Relaxed structures from a DFT study of the recoil ejection of Cl from the surface of amorphous HfO2 with 6.7 OH per nm², then modified (OH replaced by Cl: 5.0 per nm²)

They can include metastable forms, forms that only their symmetry keeps from distorting, and reference structures, such as a clean host or a free molecule. Many lattices were held, and may come from another functional. Learned potentials proposed many of the starting structures, and made any amorphous part.

A slab (6 Cl, 8 H, 28 Hf and 57 O atoms), relaxed in r2SCAN with the first 49 atoms held:
99
Lattice="11.0452 0 0 -0.3012 10.8186 0 0 0 27.5" pbc="T T F"
H 3.936 6.808 2
O 4.147 7.473 2.655
H 0.503 1.544 3.021
H 2.618 3.776 3.006
O 1.034 0.885 3.479
O 1.971 3.436 3.627
H 6.892 8.544 3.691
O 1.544 9.102 3.869
O 9.528 8.735 4.066
Hf 3.057 7.979 4.209
H 4.377 10.627 4.22
O 2.018 6.307 4.3
O 4.565 9.685 4.311
O 6.901 8.257 4.61
Hf -0.088 9.996 4.558
O 10.165 4.413 4.75
Hf 2.333 1.742 4.914
O 4.261 1.958 4.916
Hf 1.026 4.792 4.981
H 6.879 6.044 4.958
O 9.872 0.572 5.287
O 6.962 5.309 5.578
O 7.571 2.533 5.751
Hf 8.725 8.243 5.782
O 1.72 0.124 5.932
Hf 5.617 9.168 6.042
O 1.548 3.061 6.13
Hf 8.717 4.309 6.109
O 3.958 7.954 6.117
Hf 5.618 2.347 6.356
O 9.403 6.454 6.389
O 10.53 9.066 6.431
O 5.564 0.263 6.567
Hf 8.797 1.012 6.78
O 7.66 9.826 6.836
O 0.983 5.385 6.872
O 5.046 4.194 6.951
O 6.887 7.56 6.973
O 9.74 2.813 7.215
Hf 6.206 5.764 7.69
O 1.466 8.172 7.661
Hf 0.733 10.249 7.7
Hf -0.152 6.857 7.828
Hf 0.517 3.438 7.92
O 7.726 4.499 7.956
O 4.279 2.079 8.061
O 6.846 1.814 8.203
Hf 3.387 7.977 8.179
O 5.192 9.052 8.168
O 10.029 0.167 8.195
O 1.01 1.507 8.349
O 4.161 6.147 8.35
O 10.317 5.06 8.63
O 2.788 10.185 8.566
Hf 5.259 0.34 8.672
Hf 4.05 3.949 8.801
O 9.374 8.085 8.776
Hf 7.332 8.717 8.775
O 2.069 4.092 9.201
O 6.73 6.868 9.405
Hf 7.42 3.191 9.57
O 5.787 4.366 9.59
O 6.708 10.445 9.621
O 0.434 9.86 9.725
Hf 10.752 1.051 9.944
O 0.401 6.887 9.972
O 8.834 1.76 10.079
O -0.046 3.134 10.197
O 2.927 8.131 10.264
O 4.387 0.231 10.538
Hf 10.298 5.124 10.61
Hf 2.273 10.136 10.624
O 3.809 2.838 10.679
Hf 10.028 8.546 10.689
O 8.305 4.705 10.757
O 6.437 1.893 10.933
O 7.912 8.572 10.876
O 1.552 1.21 11.011
Hf 1.87 3.255 11.083
Hf 7.48 6.549 11.215
O 9.549 10.482 11.243
Hf 7.943 0.398 11.288
Hf 2 6.728 11.406
O 3.439 5.378 11.466
O 9.493 6.773 11.628
O 0.883 4.987 11.776
Hf 4.757 1.657 11.946
O 0.845 8.591 11.948
O 6.12 6.208 12.55
H 0.86 8.873 12.875
O 5.596 3.363 12.958
Cl 8.719 2.029 13.079
H 6.568 3.294 13.05
Hf 4.607 5.173 13.119
Cl 2.87 10.61 13.094
Cl 6.025 10.565 13.065
Cl 2.787 3.044 13.475
Cl 2.81 7.084 13.714
Cl 4.834 5.226 15.482
